[r2SCAN meta-GGA] excess Ru atom in non-crystalline Zr₂Al₂O₇, for q = -1, averaged over cells with only the lowest-energy site of each counted (remark: this method missed its lab check; a learned potential made the glass): NN distance around Ru = 2.10 angstrom
[r2SCAN meta-GGA] α-Al2O3 [R-3c], vanadium (V, which isn't a vacancy) on Al's site, charge +2, atom: Al with 6 O at 1.81 to 2.09 Å, 2.9 Å from the defect: Al Bader charge q (ground state) = 2.51 e, change in Al Bader charge relative to the perfect crystal = 0.00 e
[ωB97M-V/SMD//B3LYP-D4] second intermediate in the aqueous cleavage of the Si-C bond of Si(OH)3-CH2SiH3 (a cluster model of SiC or SiCO) by acid hydrolysis with H3O⁺, 3 further explicit waters, etchant at 1 mol/L, dissociative path; at this point: with the bond broken and nothing in its place: intrinsic atomic orbital partial charge on the central silicon atom = 1.88 e, IAO partial charge of the leaving carbon atom = -0.89 e
[transition-state theory on RPBE with PBEsol's prefactor] single Rh adatom at an Ni-substituted A-type step of Rh(111), with every second edge atom replaced by Ni (remark: the same calculation in r2SCAN+rVV10 missed its lab check on barriers; the slab's magnetism may be an artefact; the added element's arrangement is assumed): rate constant k(25 °C) per path for descent of the step by hopping = 73 s⁻¹, rate constant k(100 °C) per path for descent of the step by hopping = 9000 s⁻¹, rate constant k(250 °C) per path for descent of the step by hopping = 2.2e+06 s⁻¹, rate constant k(400 °C) per path for descent of the step by hopping = 4.6e+07 s⁻¹
[scalar-relativistic PBE0] isolated neutral Sb–Hg atom pair, ΔE = E_pair − ΣE_atom, lowest electronic state identified (remark: not checked against measurements): V(r = 0.4 Å) = 8788.9 eV, V(r = 0.45 Å) = 6145.8 eV, V(r = 0.5 Å) = 4453.1 eV, V(r = 0.6 Å) = 2505.1 eV, V(r = 0.7 Å) = 1452.8 eV, V(r = 0.8 Å) = 869.9 eV
[ωB97M-V//ωB97X-D3(BJ)] gaseous TiClBr3, name: tribromochlorotitanium: energy of the optimised cation relative to the vertically ionised molecule = -0.41 eV, ΔE_relax (anion, neutral geometry → anion geometry) = -0.51 eV
[r2SCAN+rVV10] polar orthorhombic (Pca21) ZrO₂ with Ni on 6.25% of the cation sites and compensating vacancies on 3.12% of the O sites, zero stress, single Zr₃₀Ni₂O₆₂ SQS cell, homogeneous polarization switching with polar and spacer layers interchanged: mean anion travel with respect to the cation sublattice = 0.469 angstrom, path-averaged effective charge of an anion = -1.99 e
[PBEsol on r2SCAN+rVV10 geometries] TiO₂ in the anatase structure with Ti-site substitution of 1 Sn per 16 f.u., unstressed P4̄m2 structure, a ≤ b in the ideal anatase setting (remark: not checked against measurements): average BEC of Ti along a = 6.42 e, mean Born effective charge Z*bb of Ti = 6.42 e, Born effective charge along c averaged over all Ti ions = 5.63 e, average BEC of Sn along a = 4.87 e, mean Born effective charge Z*bb of Sn = 4.87 e, Born effective charge along c averaged over all Sn ions = 4.71 e
[HSE06 on r2SCAN geometries] a-InGaZnO₄, O atom (bonded to 1 Ga and 2 Zn; 2.76 Å from the defect) at interstitial H (charge +1; as a hydroxyl; nearest metals In at 2.6 Å, In at 2.7 Å, Ga at 3.0 Å, Ga at 3.0 Å and Zn at 3.4 Å) (remark: such values missed their lab check; a learned potential made the glass): ¹⁷O C_Q = 6.13 MHz
[transition-state theory on r2SCAN+rVV10] amorphous carbon-doped silicon oxide (SiCOH) with a methyl/Si molar ratio of two thirds (represented by Si₂₇C₁₈O₄₅H₅₄), one HF molecule, at the bottleneck in one periodic cell, closest contact 2.10 Å between H of the gas and H of the glass, opening centred 1.93 Å from the nearest atom of the undisturbed structure (remark: not checked against measurements; the glass is a bond-switching model; the gas only turns or shifts at the saddle; uncertain by an order of magnitude or more; a real film may be far more permeable): log10 permeability coefficient (mol m⁻¹ s⁻¹ Pa⁻¹) for that cell at 200 °C, dilute gas = -11.3, log10 permeability coefficient (mol m⁻¹ s⁻¹ Pa⁻¹) for that cell at 400 °C, dilute gas = -11.8
[ωB97M-V/C-PCM//B3LYP-D4] hydrolytic cleavage of the Si-O bond in aqueous Si(CH₃)(OH)₂-OSiH₃ (a cluster representing a low-k OSG dielectric), pure water, 3 explicit water molecules added, via the associative pathway (remark: this method missed its lab check; in ωB97M-V/SMD it lies below a neighboring minimum, so is no barrier from that side): G(TS1) − ΣG(isolated reactants) at 25 °C (Si–O bond formation and 2 H transfers) = 109.6 kJ mol⁻¹, ΔG(TS2, Si–O cleavage + H transfer) vs. separated reactants at 25 °C = 107.2 kJ mol⁻¹
[ωB97M-V/SMD//B3LYP-D4 with no outer waters] neutral complex [TaO(C₂H₄NO₂)(OH)₂(H₂O)] in water, distorted octahedral, singlet, ligand bound by 1 amine N and 1 carboxyl O; ligand, in any protonation state: glycinate: intrinsic atomic orbital (IAO) charge of the Ta atom = 1.88 e, intrinsic atomic orbital charge on the glycinate ligand = -0.39 e, net IAO charge on the coordinated water molecule = 0.14 e, intrinsic atomic orbital (IAO) partial charge of the oxo ligand = -0.78 e, ⟨q_IAO⟩ of the OH ligands = -0.42 e, highest IAO charge on any H atom = 0.435 e
[r2SCAN+rVV10] t-phase Hf₀.₅Zr₀.₅O₂ (P42/nmc) with 6.25% Ga (cation-site basis) and 1.56% compensating O vacancies (O-site basis), Hf₁₅Zr₁₅Ga₂O₆₃ SQS supercell, one configuration, matched to the polar phase's (111) plane at -2% biaxial strain, own lowest-energy orientation (remark: the tetragonal cell is distorted, and is tetragonal only on average; the cell is held, and may deform if free): ⟨Z*⟩ of Ga = 3.38 e, ⟨Z*⟩ of Hf = 5.18 e, ⟨Z*⟩ of Zr = 5.30 e, ⟨Z*⟩ of O = -2.60 e
[r2SCAN-D4//ωB97X-D3(BJ)] the gas-phase ion-pair formation e⁻ + MoPhCl5 → MoPhCl4⁺ (rearranged) + Cl⁻ + e⁻ (remark: not checked against measurements): thermochemical threshold Eth(0 K) = 5.71 eV
[ωB97X-D3(BJ)] gaseous NO2⁺, singlet, cation of: nitrogen dioxide: N Hirshfeld charge = 0.54 e, Hirshfeld charge per O atom = 0.23 e
[ωB97M-V without VV10//ωB97X-D3(BJ)] gaseous Hf(EtCp)(NMe2), name: (dimethylamido)(ethylcyclopentadienyl)hafnium (remark: not checked against measurements; spin-contaminated): electronic contribution to the mean static polarizability = 25.8 Å³